compound  space group  case  method  result
tetragonal NaLaS$_{2}$  I4$_{1}$/amd  -  DFT (r2SCAN)  clamped-ion permittivity ε$_{∞}$ computed with the r2SCAN functional 5.01
cubic PbPtTe  P2$_{1}$3  -  r2SCAN+rVV10  theoretical density 12.05 g cm⁻³; energy above the convex hull of competing phases -26 meV atom⁻¹; crystal binding energy relative to isolated atoms 4.33 eV atom⁻¹; density of states at the Fermi level 0.18 per eV per atom
NaSb5O8  P-1  -  hybrid DFT (HSE06)  total magnetic moment per atom 0.00 μB/atom
CaYO(BO3)  Pnma  -  DFT (r2SCAN)  theoretical density 3.77 g cm⁻³; energy above the convex hull of competing phases -8 meV atom⁻¹; crystal binding energy relative to isolated atoms 6.78 eV atom⁻¹
orthorhombic Ba$_{3}$ZnIn  Cmcm  -  r2SCAN+rVV10  formation energy -0.31 eV atom⁻¹
Li3BiBr6  C2  -  DFT (r2SCAN)  total magnetic moment per atom 0.00 μB/atom
orthorhombic ordered Hg$_{0.75}$Cd$_{0.25}$Se(110) surface  Pmn2$_{1}$  -  r2SCAN+rVV10  VBM depth below vacuum 5.64 eV
Pb6O(BO3)3Br  Pbcm  (110) surface  r2SCAN+rVV10  γ$_{surf}$ 0.41 J/m²
hexagonal Cu$_{3}$Ga(30$\bar{3}$1) surface  P6$_{3}$/mmc  -  DFT (r2SCAN)  work function φ 4.68 eV
orthorhombic Zr$_{3}$SiC  Cmcm  -  DFT (r2SCAN)  atomic volume 17.3 Å³/atom
cubic U$_{4}$Ir$_{7}$Ge$_{6}$  Im$\bar{3}$m  -  DFT (r2SCAN)  total magnetic moment per atom 0.00 μB/atom
monoclinic AgAs$_{2}$  P2$_{1}$/c  -  DFT (r2SCAN)  formation energy 0.03 eV atom⁻¹